According to rev-vdW-DF2//r²SCAN+rVV10, the etch step (*Si)2SnCl2 + Cl(g) → (*Si)SnCl3 + *Si• (Cl• breaking the Sn-Si back bond, from the Sn side; once the site has reacted with 1 Cl2; Sn in place of the reacting Si atom) on Si(100)-(2×1), with one Cl on each dimer atom (1.18 nm² cell) (remark: r2SCAN+rVV10 missed its lab check on barriers; a structure isn't fully relaxed; includes the strain of a crowded layer; its electronic state is in doubt; semilocal DFT tends to lower or remove radicals' barriers; without the halogen atom's spin-orbit coupling) has a transition state energy with respect to the separated reactants of -0.54 eV. According to PBE0-D3(BJ) on r²SCAN+rVV10 geometries, the reaction Si-O + H2 → Si-H + H-O of one molecule with one Si-O bond in amorphous MgSiO3 (at one 1.63 Å bond picked as typical, with the attacked Si bonded to 4 O, and the leaving O to 1 Si and 2 Mg at angles of 117° and 125° to the bond) (remark: barely checked against measurements; a learned potential made the glass; other bonds change too; probably about 0.2 eV too low, to judge by coupled cluster on molecules; the search is unsure in glasses with a metal; the highest of 3 saddles; a higher saddle may lie on the way) has a barrier height ΔE‡ relative to the infinitely separated molecule and glass of 2.38 eV. At the PBE0-D3(BJ) on r²SCAN+rVV10 geometries level, the reaction Ge-Se + HCl → Ge-Cl + H-Se of one molecule with one Ge-Se bond in a-GeSe (for one 2.55 Å Ge–Se bond chosen for its low-energy transition state, attacked Ge coordinated by 2 Se, leaving Se by 2 Ge, Ge–Se–Ge angle 107°) (remark: barely checked against measurements; a learned potential made the glass; probably about 0.2 eV too low, to judge by coupled cluster on molecules; the attacked bond doesn't fully break) shows a barrier height ΔE‡ relative to the infinitely separated molecule and glass of 0.29 eV and a reaction barrier measured from the molecule's most stable state beside the bond of 0.24 eV. At the r²SCAN+rVV10 level, the reaction Si-Si + HBr → Si-Br + H-Si of one molecule with one Si-Si bond in amorphous SiOₓ with x = 1.75 (modelled as Si40O70) (mean over 3 typical bonds) (remark: barely checked against measurements; the glass is a bond-switching model; probably about 0.2 eV too low, to judge by coupled cluster on molecules; many such bonds gave no path) shows a barrier height ΔE‡ relative to the infinitely separated molecule and glass of 2.01 eV and a reaction barrier measured from the molecule's most stable state beside the bond of 1.45 eV. According to PBE0-D3(BJ) on r²SCAN+rVV10 geometries, the reaction Si-Si + CH3OH → Si-OCH3 + H-Si of one molecule with one Si-Si bond in a-Si:H with C_H = 10 at.% (simulation cell: H12Si108) (at one 2.45 Å bond picked for a low transition state, with the attacked Si bonded to 1 H and 3 Si, and the leaving Si to 4 Si at angles of 109°, 119° and 122° to the bond) (remark: barely checked against measurements; a learned potential made the glass; some cells of the glass have a lower form; probably about 0.2 eV too low, to judge by coupled cluster on molecules) has a barrier height ΔE‡ relative to the infinitely separated molecule and glass of 0.46 eV. According to rev-vdW-DF2 on r²SCAN+rVV10 geometries, the reaction Zn-O + H2O → Zn-OH + H-O of one molecule with one Zn-O bond in amorphous ZnSnO3 (at one 2.06 Å bond picked as typical, with the attacked Zn bonded to 4 O, and the leaving O to 3 Zn and 1 Sn at angles of 86°, 109° and 118° to the bond) (remark: barely checked against measurements; a learned potential made the glass; other bonds change too; probably about 0.2 eV too low, to judge by coupled cluster on molecules; the search is unsure in glasses with a metal) has a barrier height ΔE‡ relative to the infinitely separated molecule and glass of 1.08 eV. According to r²SCAN+rVV10, the reaction Si-O + NH3 → Si-NH2 + H-O of one molecule with one Si-O bond in a-TiSi2O6 (search over bonds of this kind, lowest result) (remark: barely checked against measurements; a learned potential made the glass; probably about 0.2 eV too low, to judge by coupled cluster on molecules; the search is unsure in glasses with a metal) has a barrier height ΔE‡ relative to the infinitely separated molecule and glass of -0.18 eV. According to PBE0-D3(BJ) on r²SCAN+rVV10 geometries, the reaction Si-O + H2 → Si-H + H-O of one molecule with one Si-O bond in a-La2Si2O7 (mean from a sample of 3 typical bonds) (remark: barely checked against measurements; a learned potential made the glass; probably about 0.2 eV too low, to judge by coupled cluster on molecules; the search is unsure in glasses with a metal; at some sites the attacked bond doesn't fully break) has a barrier height ΔE‡ relative to the infinitely separated molecule and glass of 2.41 eV. According to RPBE//r²SCAN+rVV10, the reaction PH3(g) → PH2* + H* (dissociative adsorption) at two neighbouring top atoms (bare Si and bare Si) on otherwise H-covered 4H-SiC(0001) (0.98 nm² cell) (remark: r2SCAN+rVV10 missed its lab check on barriers; a spin crossing wasn't calculated; its electronic state is in doubt) has an ETS relative to separated reactants of -0.39 eV. At the PBE0-D3(BJ) on r²SCAN+rVV10 geometries level, the reaction Si-H + CH3OH → Si-OCH3 + H2 of one molecule with one Si-H bond in hydrogenated a-SiC containing 42 atom % H (Si40C44H60 supercell) (attack at Si bearing 1 H and 3 C, leaving H attached to 1 Si, at one 1.49 Å bond selected for a low-energy TS) (remark: barely checked against measurements; the glass is a bond-switching model; probably about 0.2 eV too low, to judge by coupled cluster on molecules) shows a barrier height ΔE‡ relative to the infinitely separated molecule and glass of 1.13 eV and a reaction barrier measured from the molecule's most stable state beside the bond of 1.54 eV. According to r²SCAN on r²SCAN+rVV10 geometries, the reaction S-S + CH3OH → S-OCH3 + H-S of one molecule with one S-S bond in a-GeS2 (single S–S bond (2.06 Å) chosen for a low TS energy, attacked S with 1 S and 1 Ge neighbours, leaving S with 1 S and 1 Ge neighbours at an angle of 93° to the bond) (remark: barely checked against measurements; a learned potential made the glass; other bonds change too; probably about 0.2 eV too low, to judge by coupled cluster on molecules; the highest of 2 saddles; a higher saddle may lie on the way) has a barrier height ΔE‡ relative to the infinitely separated molecule and glass of 2.49 eV and a reaction barrier measured from the molecule's most stable state beside the bond of 2.35 eV. At the r²SCAN+rVV10 level, the reaction Si-C + CH3OH → Si-OCH3 + H-C of one molecule with one Si-C bond in amorphous silicon oxycarbide with 9% C and no H (modelled as Si42C10O64) (at one 1.92 Å bond picked as typical, with the attacked Si bonded to 2 O and 2 C, and the leaving C to 4 Si at angles of 100°, 110° and 113° to the bond) (remark: barely checked against measurements; the glass is a bond-switching model; probably about 0.2 eV too low, to judge by coupled cluster on molecules) shows a barrier height ΔE‡ relative to the infinitely separated molecule and glass of 3.18 eV and a reaction barrier measured from the molecule's most stable state beside the bond of 3.79 eV. According to RPBE//r²SCAN+rVV10, the etch step (*N)2(*NH)SiF + HF(g) → (*N)(*NH)SiF2 + *NH (HF breaking the Si-N back bond (to *N)) on amorphous Si3N4 with 4.3 NH2 and 4.3 NH per nm² (at the Si that starts bonded to F at 1.61, N at 1.70, N at 1.78 and N at 1.82 Å, whose 1.78 Å bond breaks, 1.16 nm² cell) (remark: r2SCAN+rVV10 missed its lab check on barriers; a higher saddle may lie on the way; its edge-sharing tetrahedra may be unusually reactive; one patch of a glass that a learned potential made; one site of one small amorphous model; the surface is metastable, as it has a lower form) has a TS energy relative to isolated reactants of 1.09 eV and an energy barrier for the reverse reaction of 1.79 eV. According to r²SCAN on r²SCAN+rVV10 geometries, the reaction Hf-N + H2 → Hf-H + H-N of one molecule with one Hf-N bond in a-Hf2Si2O5N2 (mean from a sample of 3 typical bonds) (remark: barely checked against measurements; a learned potential made the glass; probably about 0.2 eV too low, to judge by coupled cluster on molecules; the search is unsure in glasses with a metal; at some sites the attacked bond doesn't fully break; at some sites the product is barely a minimum; at some sites a higher saddle may lie on the way; at some sites it includes a lasting rearrangement of the glass) has a barrier height ΔE‡ relative to the infinitely separated molecule and glass of 2.14 eV. At the r²SCAN+rVV10 level, the reaction Ti-O + NH3 → Ti-NH2 + H-O of one molecule with one Ti-O bond in a-SrTiO3 (single representative site, bond length 1.78 Å, nearest neighbors 4 O for the attacked Ti and 1 Ti and 3 Sr for the leaving O, whose other bonds lie at 99°, 108° and 133° to the breaking bond) (remark: barely checked against measurements; a learned potential made the glass; other bonds change too; probably about 0.2 eV too low, to judge by coupled cluster on molecules; the search is unsure in glasses with a metal; the attacked bond doesn't fully break) shows a barrier height ΔE‡ relative to the infinitely separated molecule and glass of 1.81 eV. According to HSE06-D3(BJ)//r²SCAN+rVV10 with a CCSD(T) cluster correction, the reaction O-H* + SiH3(NiPr2) → O-SiH3* + HNiPr2 (first ligand exchange) on dried amorphous SiO2, with strained, exposed Si and 1.4 free OH per nm² (1.45 nm² supercell) (remark: r2SCAN+rVV10 missed its lab check on barriers; one patch of a glass that a learned potential made) has a TS energy relative to isolated reactants of -0.62 eV, a ΔE‡_rev (adsorbed products → TS) of 0.98 eV and an overall Ea (max. rise from any state to a later state, incl. desorption) of 0.70 eV. According to r²SCAN on r²SCAN+rVV10 geometries, the reaction Nb-O + H2S → Nb-SH + H-O of one molecule with one Nb-O bond in a-Nb2O5 (mean from a sample of 2 typical bonds) (remark: barely checked against measurements; a learned potential made the glass; probably about 0.2 eV too low, to judge by coupled cluster on molecules; the search is unsure in glasses with a metal; many such bonds gave no path; the molecule may have easier ways to react; at some sites the attacked bond doesn't fully break) has a barrier height ΔE‡ relative to the infinitely separated molecule and glass of 1.29 eV. According to PBE0-D3(BJ) on r²SCAN+rVV10 geometries, the reaction Ge-Se + NH3 → Ge-NH2 + H-Se of one molecule with one Ge-Se bond in amorphous GeSe2 (at one 2.4 Å bond picked for a low transition state, with the attacked Ge bonded to 4 Se, and the leaving Se to 2 Ge at an angle of 79° to the bond) (remark: barely checked against measurements; a learned potential made the glass; probably about 0.2 eV too low, to judge by coupled cluster on molecules; a higher saddle may lie on the way) has a barrier height ΔE‡ relative to the infinitely separated molecule and glass of 0.29 eV and a reaction barrier measured from the molecule's most stable state beside the bond of 0.77 eV. According to r²SCAN on r²SCAN+rVV10 geometries, the reaction C-C + HBr → C-Br + H-C of one molecule with one C-C bond in hydrogenated amorphous carbon (a-C:H, 36 at.% H, C96H54 cell) (at one 1.58 Å bond picked for a low transition state, with the attacked C bonded to 1 H and 2 C, and the leaving C to 4 C at angles of 91°, 113° and 133° to the bond) (remark: barely checked against measurements; the glass is a bond-switching model; probably about 0.2 eV too low, to judge by coupled cluster on molecules; the highest of 2 saddles) has a barrier height ΔE‡ relative to the infinitely separated molecule and glass of 0.61 eV and a reaction barrier measured from the molecule's most stable state beside the bond of 0.78 eV. At the r²SCAN on r²SCAN+rVV10 geometries level, the reaction In-O + H2 → In-H + H-O of one molecule with one In-O bond in a-In2O3 (reaction at one typical 2.23 Å bond, where the attacked In has 6 O ligands and the departing O binds 4 In at 101°, 103° and 114° to that bond) (remark: barely checked against measurements; a learned potential made the glass; probably about 0.2 eV too low, to judge by coupled cluster on molecules; the search is unsure in glasses with a metal; reducing the cations instead may be far more favourable) shows a barrier height ΔE‡ relative to the infinitely separated molecule and glass of 1.88 eV. At the r²SCAN on r²SCAN+rVV10 geometries level, the reaction Zr-O + NH3 → Zr-NH2 + H-O of one molecule with one Zr-O bond in a-Zr2Al2O7 (d(Zr–O) = 2.03 Å, site selected for a low-lying TS and product, Zr attacked (7 O neighbours), O leaving (1 Al + 2 Zr, at 104° and 129° to the bond)) (remark: barely checked against measurements; a learned potential made the glass; other bonds change too; probably about 0.2 eV too low, to judge by coupled cluster on molecules; the search is unsure in glasses with a metal; the attacked bond doesn't fully break) shows a barrier height ΔE‡ relative to the infinitely separated molecule and glass of 1.42 eV. According to r²SCAN on r²SCAN+rVV10 geometries, the reaction Si-OH + HBr → Si-Br + H2O of one molecule with one Si-OH bond in amorphous SiO2 network averaging 1/6 OH group per Si atom (model stoichiometry Si36O75H6) (mean from a sample of 3 typical bonds) (remark: barely checked against measurements; the glass is a bond-switching model; probably about 0.2 eV too low, to judge by coupled cluster on molecules; a higher saddle may lie on the way; at some sites it includes a lasting rearrangement of the glass; at some sites a higher saddle may lie on the way) has a barrier height ΔE‡ relative to the infinitely separated molecule and glass of 1.32 eV. At the HSE06-D3(BJ)//r²SCAN+rVV10 level, the reaction AlCH3(g) + NH2* → NH(AlH(CH3))* (insertion in a surface bond) at a surface Al atom on AlN(0001) with co-adsorbed H on surrounding sites (three out of four top-layer atoms carry H, as does an Al next to the site, 1.00 nm² simulation cell) (remark: not checked against measurements; a lower path may exist; the path was followed in a higher electronic state; the surface rearranged as it relaxed) shows an ETS relative to separated reactants of -1.49 eV and an activation energy for the back reaction of 2.11 eV. At the rev-vdW-DF2 on r²SCAN+rVV10 geometries level, the reaction Sn-O + NH3 → Sn-NH2 + H-O of one molecule with one Sn-O bond in a-SnO2 (for one representative 2.06 Å Sn–O bond, attacked Sn coordinated by 5 O, leaving O by 3 Sn, at 119° and 131° to the breaking bond) (remark: barely checked against measurements; a learned potential made the glass; other bonds change too; probably about 0.2 eV too low, to judge by coupled cluster on molecules; the search is unsure in glasses with a metal) shows a barrier height ΔE‡ relative to the infinitely separated molecule and glass of 2.84 eV and a reaction barrier measured from the molecule's most stable state beside the bond of 0.70 eV.